First-principles data

cubic IrRhZnAl (P4̄3m, no. 215); AM05 (remark: doubtful: it includes the strain energy of another functional's geometry); E − E(F4̄3m ordering) -4.614 meV per atom
tetragonal Sc₆AlGaO (P4₂/mmc, no. 131); SCAN (remark: doubtful: it includes the strain energy of another functional's geometry); E − E(F4̄3m ordering) 0.045 meV per atom
tetragonal LiNbIrAl (P4̄2m, no. 111); DFT-LDA (remark: doubtful: it includes the strain energy of another functional's geometry); E − E(F4̄3m ordering) 137.2 meV per atom
tetragonal PdAgZnAl (P4₂/mmc, no. 131); BEEF-vdW (remark: doubtful: it includes the strain energy of another functional's geometry); E − E(F4̄3m ordering) 0.590 meV per atom
tetragonal BaSrHgGe (P4/nmm, no. 129); AM05 (remark: doubtful: it includes the strain energy of another functional's geometry); E − E(F4̄3m ordering) 154.5 meV per atom
tetragonal HfRuRhIn (P4₂/mmc, no. 131); DFT-LDA (remark: doubtful: it includes the strain energy of another functional's geometry); E − E(F4̄3m ordering) -2.949 meV per atom
tetragonal TaCoNiGa (P4/nmm, no. 129); PET-OMat-S (machine-learned potential); E − E(F4̄3m ordering) -23.09 meV per atom
VFeCoGa (P42/mmc); r2SCAN meta-GGA (remark: doubtful); E − E(F4̄3m ordering) -18.52 meV per atom
tetragonal LiZrCoSi (P4₂/mmc, no. 131); MACE-MPA-0 (machine-learned potential); E − E(F4̄3m ordering) 237.2 meV per atom
tetragonal TiFeCoSi (P4₂22, no. 93); OFR2 (remark: doubtful: it includes the strain energy of another functional's geometry); E − E(F4̄3m ordering) 151.9 meV per atom
cubic CaLaLiIn (P4̄3m, no. 215); HSE06 hybrid DFT (remark: doubtful: it includes the strain energy of another functional's geometry); E − E(F4̄3m ordering) 35.20 meV per atom
tetragonal AgSnBi (P4/nmm, no. 129); r2SCAN meta-GGA (remark: doubtful); E − E(F4̄3m ordering) -7.943 meV per atom
tetragonal ZrIrAs (P4/nmm, no. 129); HSE06 hybrid DFT (remark: doubtful: it includes the strain energy of another functional's geometry); E − E(F4̄3m ordering) 525.4 meV per atom
tetragonal MgZrIrCo (P4/nmm, no. 129); DFT (PBEsol) (remark: doubtful); E − E(F4̄3m ordering) 25.00 meV per atom
tetragonal ZrPdCuIn (P4₂/mmc, no. 131); r2SCAN meta-GGA (remark: doubtful); E − E(F4̄3m ordering) 15.57 meV per atom
SnSiO4 (R3m); MACE-MPA-0 (machine-learned potential) (remark: doubtful: the cells may differ in a second way, such as a distortion that only some of them made, so their differences needn't come from the stated change); E − E(F4̄3m ordering) -53.12 meV per atom
tetragonal NaPrRuH₆ (P4₂/mmc, no. 131); HSE06 hybrid DFT (remark: doubtful: it includes the strain energy of another functional's geometry); E − E(F4̄3m ordering) 33.93 meV per atom
KRbNaHoF6 (P4/nmm); r2SCAN meta-GGA (remark: doubtful: it includes the strain energy of another functional's geometry); E − E(F4̄3m ordering) 57.20 meV per atom
tetragonal MgZrRuRh (P4̄2m, no. 111); BEEF-vdW (remark: doubtful: it includes the strain energy of another functional's geometry); E − E(F4̄3m ordering) 12.12 meV per atom
cubic NaLuRhSb (P4̄3m, no. 215); SCAN (remark: doubtful: it includes the strain energy of another functional's geometry); E − E(F4̄3m ordering) 170.1 meV per atom
ZrRuFeSn (P-43m); MS0 (remark: doubtful: it includes the strain energy of another functional's geometry); E − E(F4̄3m ordering) 1.318 meV per atom
tetragonal CdScPdNi (P4/nmm, no. 129); AM05 (remark: doubtful: it includes the strain energy of another functional's geometry); E − E(F4̄3m ordering) 25.23 meV per atom
tetragonal TaIrGe (P4/nmm, no. 129); PET-MAD-S 1.6 (machine-learned potential); E − E(F4̄3m ordering) 345.9 meV per atom
LiNbCoAl (P4/nmm); r2SCAN meta-GGA (remark: doubtful: a missing or small moment may come from starting with too little spin, or none); E − E(F4̄3m ordering) 253.2 meV per atom